With r2SCAN on r2SCAN+rVV10 geometries, we obtain for a freestanding Hf0.5Zr0.5O2 membrane with (011) faces and 8 cation layers, derived from the polar oIII polymorph (Pca2_1) (polar axis c, Hf and Zr in alternate planes, in-plane lattice relaxed, with areas as cut, with 1 × (OH⁻ added on the positive face and H⁺ added on the negative face) per 37 Å² cell) (remark: not checked against measurements; rough, as the bare film leaves this phase) a H2O adsorption energy per pair of charges placed on the faces, relative to the clean slab (negative if exothermic) of 0.298 eV.
Calculations on a free-standing (001) film of 6 cation layers cut from polar orthorhombic (Pca21) ZrO2 (polar axis c, with 2 HCl taken up on each face per 27 Å² cell, faces named by its polarization as cut) with LDA on r2SCAN+rVV10 geometries (remark: not checked against measurements; the film left that phase as it relaxed, and what it became depends on the search; rough, as the bare film leaves this phase) yield a reaction energy per HCl taken up by the bare film (negative if exothermic) of -2.015 eV.
With r2SCAN on r2SCAN+rVV10 geometries, we obtain for a free-standing (011) film of 8 cation layers cut from polar orthorhombic (Pca21) HfO2 (polar axis c, with 1 × (O added as a peroxide) on each face per 37 Å² cell) (remark: not checked against measurements; includes the effect of the field from its faces' net charge; it may have no barrier to the lower form; rough, as the bare film leaves this phase; only metastable) a ΔE_rxn for bare film + O2 → surface peroxide, per O added (negative if exothermic) of 1.005 eV.